Calculated properties

| Crystal | Space group | Case | Theory | Remark | Result |
|---|---|---|---|---|---|
| an O vacancy with 2 La in place of 2 Hf beside it near the interface of amorphous HfO2 on amorphous In2O3 | - | 0.0 Å into the amorphous HfO2 from interface 1 | hybrid DFT (HSE06) | one site in one model; a lower structure may be missing; the defect moves or rebonds away from this site; a hybrid's energy for a metal is a doubtful reference; not checked against measurements | passivation reaction energy (negative if exothermic) exchanging atoms with double hcp La and hcp Hf (Fermi level at mid-gap of amorphous In2O3) 3.62 eV |
| SiOCH, modeled as methylated amorphous SiO₂ with 2.8 Si-CH₃ and 1.4 OH per nm² | - | reaction OH* + MeSH → SMe* + H2O (MeSH = methanethiol), supercell area of 1.45 nm² | r2SCAN+rVV10 | not checked against measurements; one patch of a glass that a learned potential made; the slab may have a lower form | E(adsorbed products) − E(separated reactants) 0.10 eV; overall reaction energy, separated reactants to separated products 0.44 eV; desorption energy E_des of the gas-phase product 0.34 eV |
| the aqueous equilibrium [Sb(OH)3] + H4SiO4 ⇌ [Sb(H3SiO4)(OH)2(H2O)] | - | ligand, in any protonation state: silicate | LC-ωPBE-D3(BJ)/SMD//B3LYP-D4 with no outer waters | not checked against measurements, and ωB97M-V/SMD's mean absolute error on binding constants is 8.1 log units | base-10 logarithm of the equilibrium constant at 25 °C -1.7 |
| gas-phase dissociative ionization e⁻ + ZnEt2(NH3) → ZnEt(NH3)⁺ + C2H5 + 2 e⁻ | - | - | PBE0-D3(BJ)//ωB97X-D3(BJ) | not checked against measurements | minimum energy thermochemically required for the reaction at 0 K 7.68 eV |
| wurtzite gallium(III) nitride | P6₃mc | vacancy–hydrogen complex (Va_N–Hᵢ), charge 0, Cs symmetry, atom: the defect's H, with 2 Ga as neighbours | DFT (r2SCAN) | - | on-site force constant along the stiffest axis (all other atoms fixed) 11.7 eV/Å²; self-force constant along the middle principal axis with the rest of the lattice frozen 2.42 eV/Å²; on-site IFC (softest axis, other atoms fixed) 2.07 eV/Å²; harmonic ZPE(H) − ZPE(D) 60 meV |
| O interstitial in amorphous In₂O₃ | - | site geometry at q = 0: peroxide, O(1)–In 2.13, 2.32 Å, O(2)–In 2.18, 2.20, 2.47 Å | hybrid DFT (HSE06) | a learned potential made the glass; not checked against measurements, and a related check on crystals missed; one site in one model | charge-state transition level (0/2−) referenced to the VBM 0.96 eV |
| amorphous InGaZnO₄ with a surface OH density of 6.9 nm⁻² | - | C atom (bonded to 3 H and C) of intact adsorbed EtOH, surface concentration Γ = 0.86 nm⁻² | r2SCAN ΔSCF on r2SCAN+rVV10 geometries | not checked against measurements; one small patch, and a learned potential made the glass; the surface is metastable, as it has a lower form | core-level C 1s binding-energy shift (relative to C bonded to 3 H and C in gaseous EtOH) -0.85 eV; initial-state part of the C 1s shift (relative to C bonded to 3 H and C in gaseous EtOH) 0.45 eV; final-state (screening) part of the C 1s shift (relative to C bonded to 3 H and C in gaseous EtOH) -1.30 eV |
| cubic copper | Fm3̄m | brittle cleavage along a (111) sheet of Sc solutes occupying Cu lattice sites, Γ_Sc = 4.52 nm⁻² (1 per 4 primitive 2D cells), cell charge q = 0, cut between atomic planes spaced by 2.06 Å, post-cleavage state with Sc on the geometry-optimized surface | DFT (r2SCAN) | - | work function φ (of the face with Sc) 3.14 eV |